Calculated properties

| formula | space group | functional | result |
|---|---|---|---|
| CaMnTeSO8 | P3m1 | PBEsol+DMFT | computed bandgap energy 2.95 eV |
| orthorhombic Al3As2B4Sb5 | Imm2 | DFT (PBEsol) | density of states within about 0.4 eV of the Fermi energy 0.101 states/eV per atom |